NpNi<sub>4</sub>Hg [F-43m, cubic], element: H by r2SCAN => average H binding energy at interstitial sites -0.01 eV atom⁻¹, volumetric strain ΔV/V<sub>0</sub> due to filling with H 6.4 %, hydrogen atoms accommodated per host formula unit 1, energy above competing phases after full H insertion 61 meV per atom, volume increase per H atom 5.5 Å3
Gd<sub>2</sub>CdGe<sub>2</sub> [P4/mbm, tetragonal], element: H by r2SCAN => average H binding energy at interstitial sites 0.04 eV atom⁻¹, volumetric strain ΔV/V<sub>0</sub> due to filling with H 7.7 %, hydrogen atoms accommodated per host formula unit 2, energy above competing phases after full H insertion 68 meV per atom, absolute value of the volume change per inserted hydrogen atom 4.4 Å3
CaMgSi [Pnma, orthorhombic], element: H by r2SCAN => average H binding energy at interstitial sites 0.02 eV atom⁻¹, volumetric strain ΔV/V<sub>0</sub> due to filling with H 7.2 %, hydrogen atoms accommodated per host formula unit 2, energy above competing phases after full H insertion 157 meV per atom, absolute value of the volume change per inserted hydrogen atom 2.5 Å3
La<sub>2</sub>Ni<sub>3</sub>Rh [R-3m, rhombohedral], element: H by r2SCAN => average H binding energy at interstitial sites 0.27 eV atom⁻¹, volumetric strain ΔV/V<sub>0</sub> due to filling with H 25.7 %, hydrogen atoms accommodated per host formula unit 6, energy above competing phases after full H insertion 118 meV per atom, volume increase per H atom 4.3 Å3
Ti<sub>2</sub>FeCu<sub>2</sub> [I4/mmm, tetragonal], element: H by r2SCAN => average H binding energy at interstitial sites 0.19 eV atom⁻¹, volumetric strain ΔV/V<sub>0</sub> due to filling with H 8.4 %, hydrogen atoms accommodated per host formula unit 2, energy above competing phases after full H insertion 136 meV per atom, volume increase per H atom 2.8 Å3
TiTaNi4 [P4/mmm], element: H by r2SCAN => average H binding energy at interstitial sites 0.16 eV atom⁻¹, volumetric strain ΔV/V<sub>0</sub> due to filling with H 2.8 %, hydrogen atoms accommodated per host formula unit 1, energy above competing phases after full H insertion 93 meV per atom, absolute value of the volume change per inserted hydrogen atom 2.1 Å3
HfMn [Pm-3m, cubic], element: H by r2SCAN => average H binding energy at interstitial sites 0.69 eV atom⁻¹, volumetric strain ΔV/V<sub>0</sub> due to filling with H 4.0 %, hydrogen atoms accommodated per host formula unit 1, energy above competing phases after full H insertion 133 meV per atom, absolute value of the volume change per inserted hydrogen atom 1.4 Å3
BaSrSi [Pnma, orthorhombic], element: H by r2SCAN => average H binding energy at interstitial sites 0.30 eV atom⁻¹, volumetric strain ΔV/V<sub>0</sub> due to filling with H 2.5 %, hydrogen atoms accommodated per host formula unit 1, energy above competing phases after full H insertion 128 meV per atom, absolute value of the volume change per inserted hydrogen atom 2.7 Å3